pair of neutral F and La atoms in vacuum, lowest state found, head-on (180° c.m. scattering), c.m. energies by scalar-relativistic ωB97M-V (remark: not checked against measurements) => closest-approach distance at 1 eV 1.452 Å, closest-approach distance at 3 eV 1.409 Å, closest-approach distance at 10 eV 1.300 Å, closest-approach distance at 30 eV 1.139 Å, closest-approach distance at 100 eV 0.927 Å, closest-approach distance at 300 eV 0.722 Å